According to DFT-r2SCAN, AmB4O7 (Pmn21) has an average atomic basin volume of americium from Bader analysis of 19.2 Å³, an average atomic basin volume of boron from Bader analysis of 1.2 Å³ and an average atomic basin volume of oxygen from Bader analysis of 11.1 Å³.